First-principles data

Co<sub>2</sub>AsTe<sub>2</sub>, point defect Sn<sub>As</sub> in a sheet, 1 in 7 by DFT (PBEsol) => mean density of states in a window of roughly ±0.4 eV centred on E<sub>F</sub> 0.614 states/eV per atom
CaCrNiAs2 (space group I-4m2), Cu substituting for Cr, 1 in 5 by DFT (PBEsol) => mean density of states in a window of roughly ±0.4 eV centred on E<sub>F</sub> 0.584 states/eV per atom, spin polarization near E<sub>F</sub> 10.10 %, total spin magnetic moment of the cell 5.021 μ_B, maximum spin magnetic moment on a single atom 1.461 μ_B
Na<sub>3</sub>N (space group Pm-3m, No. 221), point defect O<sub>N</sub>, 1 in 8 by revTPSS => mean density of states in a window of roughly ±0.4 eV centred on E<sub>F</sub> 0.226 states/eV per atom
TaZrHfSi<sub>6</sub> (space group P2, No. 3), neutral point defect Va<sub>Hf</sub>, 36-atom cell by hybrid DFT (HSE06) => mean density of states in a window of roughly ±0.4 eV centred on E<sub>F</sub> 0.261 states/eV per atom
Y<sub>4</sub>SiAs<sub>2</sub>Se (space group I-4m2, No. 119), point defect P<sub>As</sub> (site 2 of 2), 1 in 8 by hybrid DFT (HSE06) => mean density of states in a window of roughly ±0.4 eV centred on E<sub>F</sub> 0.116 states/eV per atom
In<sub>5</sub>RuY (space group P4/mmm, No. 123) by DFT (PBEsol) => mean density of states in a window of roughly ±0.4 eV centred on E<sub>F</sub> 0.414 states/eV per atom
Mn<sub>2</sub>ScYCSi<sub>2</sub> (space group Cm, No. 8), point defect Cu<sub>Mn</sub> (site 1 of 2), 1 in 8 by hybrid DFT (HSE06) => mean density of states in a window of roughly ±0.4 eV centred on E<sub>F</sub> 0.396 states/eV per atom, spin polarization near E<sub>F</sub> 7.26 %, total spin magnetic moment of the cell 19.13 μ_B, maximum spin magnetic moment on a single atom 3.014 μ_B
YSi<sub>3</sub> (space group I4/mmm, No. 139), point defect Ti<sub>Y</sub> (17-fold site), 1 in 8 by r2SCAN+SOC => mean density of states in a window of roughly ±0.4 eV centred on E<sub>F</sub> 0.384 states/eV per atom